Computed values

At the r2SCAN meta-GGA level, AlPr2Te (space group Cmcm, #63) shows a ΔH_f of -1.08 eV atom⁻¹.

According to DFT (PBEsol), the (010) surface of Ti3MoIr (space group Cmcm) has an E_surf of 1.89 J m-2.

According to r²SCAN+rVV10, a (01-12) slab of Y2C3N6 (space group R-3c, #167) has a semilocal electron affinity χ = E_vac − E_C of 2.18 eV and a semilocal ionization energy of 6.55 eV.

According to HSE06 hybrid DFT, Ba5Al6O14 (space group Cmc21) has a total magnetic moment per atom of 0.00 μ_B/atom.

At the r²SCAN+rVV10 level, LiPdPb4 (space group I4/mcm) shows a ΔH_f of -0.21 eV atom⁻¹.

According to r²SCAN+rVV10, a (210) slab of AgCu2Y2 (space group P4/mbm, #127) has a vacuum work function of 3.87 eV.

At the the study of doping limits (r²SCAN+rVV10, against HSE06's band edges) level, ZrS3 (space group P21/m, #11) shows an n-type doping limit below the CBM of -0.71 eV, a p-type dopability limit above the valence band edge of -0.39 eV and a minimum of the electron and hole doping limits of -0.71 eV.

At the r2SCAN meta-GGA level, a (101) slab of Al2Au2Na (space group P4/nmm, #129) shows an E_surf of 0.78 J m-2.

According to learned potential, on a structure that it relaxed and DFT didn't, a (110) slab of SnCrSbO6 (space group P42nm, #102) (slab: large) has a MLIP adsorption energy of CO at the MLIP-relaxed geometry, without DFT relaxation of -1.17 eV.

According to r²SCAN+rVV10, FeSbTe (space group P21/c, #14) has a crystallographic density D_x of 8.39 g cm⁻³, an energy relative to competing phases of 65 meV atom⁻¹ and a cohesive energy E_c of 3.42 eV atom⁻¹. As measured, it has a density of 7.97 g/cm³ (arsenopyrite type, 298 K, X-ray density).

At the r²SCAN+U level, Ni7ZnB16O32 (space group C2, #5) shows a mean atomic volume of 7.7 Å3/atom.

According to the study of adsorption in HSE06 (starting from r²SCAN's structures), the (01-12) surface of delafossite CuGaO2 (space group R-3m) has an adsorption energy E_ads of OH calculated with the HSE06 hybrid functional of 1.11 eV.

At the HSE06 hybrid DFT level, Nb(NS2)8(AsF6)7F6 (space group C2/m) shows a bandgap calculated with spin–orbit coupling (SOC) of 3.34 eV.

At the r2SCAN meta-GGA level, AuNiZr (space group I4mm, #107) shows an elongation of the equilibrium morphology of 1.2, an equilibrium morphology flatness of 1, a Wulff area fraction of the main facet family of 42 %, a weighted surface energy of the Wulff shape of 1.72 J m-2, a formation energy E_f of 5 nm NPs of -0.293 eV atom⁻¹ and an equilibrium crystal shape (ECS) sphericity Ψ of 0.92.

At the r²SCAN+rVV10 level, Hg8Cd3OsTe8S4 (space group Cm) shows a ΔH_f of -0.16 eV atom⁻¹.

At the the study of doping limits (r²SCAN, against HSE06's band edges) level, CuP2 (space group P21/c, #14) shows an n-type doping limit below the CBM of 0.167 eV and a p-type dopability limit above the valence band edge of -0.81 eV.